Q: What does DFT-r2SCAN give for InNb₃O₆ [Immm]?
A: The density is 6.46 g/cm³, the energy above competing phases is 127 meV/atom, the cohesive energy is 6.26 eV/atom and the states at Fermi level is 0.22 per eV per atom.

Task: estimate the r²SCAN+rVV10 result for As₄Te₄ [C2/c] (no spin).
Answer: density 5.41 g/cm³, cohesive energy 2.71 eV/atom and states at Fermi level 0.036 per eV per atom

Task: estimate the DFT-r2SCAN result for VWSi₂ [Pm].
Answer: density 8.98 g/cm³, energy above competing phases 56 meV/atom, cohesive energy 5.87 eV/atom and states at Fermi level 0.52 per eV per atom

Task: estimate the r²SCAN+rVV10 result for La₄CuP₄O [Cm].
Answer: density 5.45 g/cm³, energy above competing phases 43 meV/atom, cohesive energy 5.67 eV/atom and states at Fermi level 0.06 per eV per atom

Task: estimate the r²SCAN+rVV10 result for AuCAs [P-1].
Answer: density 9.14 g/cm³, energy above competing phases 71 meV/atom, cohesive energy 4.80 eV/atom and states at Fermi level 0.18 per eV per atom

Q: What does r²SCAN+rVV10 give for YCuNiS₄ [P2/m]?
A: The density is 4.32 g/cm³, the energy above competing phases is 65 meV/atom, the cohesive energy is 4.74 eV/atom and the states at Fermi level is 0.08 per eV per atom.

Q: What does DFT-r2SCAN give for Mn₂Pd [Cmcm]?
A: The density is 8.11 g/cm³, the energy above competing phases is 1 meV/atom, the cohesive energy is 3.88 eV/atom and the states at Fermi level is 0.51 per eV per atom.

Q: What does r²SCAN+rVV10 give for KAsTeO₆ [P312]?
A: The density is 4.34 g/cm³, the energy above competing phases is -60 meV/atom and the cohesive energy is 4.08 eV/atom.